Task: estimate the HSE result for an O vacancy with added N near the interface of amorphous SiO2 on amorphous InGaZnO4 (6.3 Å into the amorphous InGaZnO4 from interface 2) (remark: one site in one model; a metastable level; the glass itself may hold the carrier; includes a wider rearrangement of the stack; this method missed its lab check).
Answer: thermodynamic transition level ε(+2/+1) relative to the valence band maximum of amorphous InGaZnO4 2.39 eV

Q: What does TASK give for an O vacancy near the interface of amorphous Al2O3 on ZnO(11-20) (2.3 Å into the ZnO from interface 1, at a site bonded to 4 Zn) (remark: one site in one model; shallow levels aren't counted)?
A: The energetically favoured charge state with EF at the top of the ZnO valence band is 2 e and the stable charge state at the CBM of ZnO is 0.00 e.

Task: estimate the r²SCAN result for a V_As+2F defect near the interface of Al2O3 on GaAs(001) with an Ga-terminated surface (1.7 Å into the GaAs from interface 1, the upper cation-terminated (001) face of GaAs against Al2O3) (remark: one site in one model; includes a wider rearrangement of the stack; not checked against measurements).
Answer: energy required to remove 2 F as free atoms, with the charge staying at -1 10.23 eV

Q: What does HSE06 on r2SCAN geometries give for an O atom (bonded to 3 Ga at 1.85 to 1.89 Å) (the 2nd highest in coupling of 3 such) in Ga-Zn-O in the amorphous phase (Ga:Zn at. ratio 5:1) (defect-free, quenched sample 6) (remark: such values missed their lab check; a learned potential made the glass)?
A: The ¹⁷O quadrupolar coupling constant C_Q is 5.48 MHz.